{"compound": "ordered In0.5Ga1.5Te5", "space_group": "#8", "method": "HSE06+D3", "theoretical VBM–CBM gap [eV]": 1.23}
{"compound": "AgCo3Ir2", "space_group": "#25", "method": "GAM", "density of states N(E) averaged over approximately EF ± 0.4 eV [states/eV per atom]": 1.194, "spin polarisation of the electronic states near the Fermi level [%]": -45.22, "largest atomic spin magnetic moment [μ_B]": 1.921}
{"compound": "nickel", "system": "substitutional Ta, substituted fraction x = 1/27", "method": "GGA-PBEsol", "density of states N(E) averaged over approximately EF ± 0.4 eV [states/eV per atom]": 1.452, "spin polarisation of the electronic states near the Fermi level [%]": -51.35, "M_tot per cell [μ_B]": 12.12, "largest atomic spin magnetic moment [μ_B]": 0.605}
{"compound": "AlB4Ti3", "space_group": "#47", "system": "neutral antisite B on the Al sublattice, supercell size: 32 atoms, reference: pure elements", "method": "r²SCAN", "formation enthalpy [eV]": 1.88}
{"compound": "Mg5Sc6Al", "space_group": "Cmmm", "system": "neutral H interstitial, 36-atom cell", "method": "GGA-PBEsol", "density of states N(E) averaged over approximately EF ± 0.4 eV [states/eV per atom]": 0.927}
{"compound": "Hf8Al", "space_group": "I4/mmm", "system": "(001) surface, 6.4 Å film", "method": "GGA-PBEsol", "surface formation energy [J m⁻²]": 1.87}
{"compound": "Ti10ON", "space_group": "P-1", "method": "GGA-PBEsol", "V/N [Å³/atom]": 14.5}
{"compound": "Ge7S3Se2Te2", "space_group": "P1", "system": "As substituting for Te (site 2 of 2), 1 in 4", "method": "vdW-DF3-opt2", "remark": "doubtful: it includes the strain energy of another functional's geometry", "substitution energy [eV]": 0.44}
{"compound": "CdCsN3O6", "space_group": "#146", "system": "neutral missing N atom, 33 atoms per supercell", "method": "LDA", "M_tot per cell [μ_B]": 1, "largest atomic spin magnetic moment [μ_B]": 0.529}
{"compound": "As2PdY2", "space_group": "#186", "system": "Ni on the Pd site, substituted fraction x = 1/8", "method": "GGA-PBEsol", "substitution energy [eV]": 0.31}
{"compound": "OSc3Sn", "space_group": "#127", "system": "(100) face, 12.3 Å thick layer", "method": "MGGAC", "WF [eV]": 2.75}
{"compound": "Sr3V2O8", "space_group": "R-3m", "method": "GGA-PBEsol", "effective mass of electrons [m0]": 2.00}